Task: estimate the ωB97M-V//ωB97X-D3(BJ) result for gaseous ReCl4.
Answer: ground-state spin degeneracy 2S+1 4

Q: What does LAK on r2SCAN geometries give for an O atom (bonded to 2 In and 2 Ga; 3.48 Å from the defect) at an O vacancy holding one H (charge -1; as H on metal; the missing O was bonded to 3 In and 1 Zn; nearest metals In at 2.2 Å, In at 2.2 Å, Zn at 2.3 Å, In at 2.3 Å and Ga at 3.2 Å) in a-InGaZnO (In:Ga:Zn = 4:2:3) (remark: such values missed their lab check; a learned potential made the glass; it may ionize in a larger cell; metals trap two of the electrons, and in HSE06 such forms are almost never as stable as charge +1)?
A: The NQCC C_Q for ¹⁷O is 3.31 MHz.

Task: estimate the PBE0-D3(BJ)/SMD//B3LYP-D4 with 12 explicit outer waters result for the deprotonation of [Zr(O2)(OH)2(H2O)2] to [Zr(O2)(OH)3(H2O)]⁻ and H⁺ in aqueous solution (ligand, in any protonation state: peroxide) (remark: the same calculation in ωB97M-V/SMD missed its lab check; the method's mean absolute error on like measurements is 2.2 log units).
Answer: ionisation constant pKa at 25 °C 3.1

Q: What does HSE06 (relaxed in HSE06) give for O at an interstitial site in amorphous In-Ga-Zn oxide (In:Ga:Zn = 3:2:1 at. ratio) (at a site where it rests at charge 0 as a peroxide ion, with O bonded to In at 2.13 Å, and O bonded to In at 2.26 Å, In at 2.36 Å, In at 2.37 Å, Fermi level at the conduction band minimum, against ½O2) (remark: a learned potential made the glass; not checked against measurements, and a related check on crystals missed; one site in one model)?
A: The formation energy of the defect in the 0 charge state is 0.56 eV, the formation energy of the defect in the -1 charge state is 0.64 eV and the formation energy of the defect in the -2 charge state is -0.74 eV.